DFT results

We ran r²SCAN on r²SCAN+rVV10 geometries on the reaction As-Se + HCl → As-Cl + H-Se of one molecule with one As-Se bond in amorphous As2Se3 (at one 2.4 Å bond picked as typical, with the attacked As bonded to 3 Se, and the leaving Se to 1 Se and 1 As at an angle of 97° to the bond) (remark: not checked against measurements; a learned potential made the glass; includes a lasting rearrangement of the glass) and found that its energy of the molecular precursor state relative to the gas-phase molecule plus the empty glass is -0.15 eV.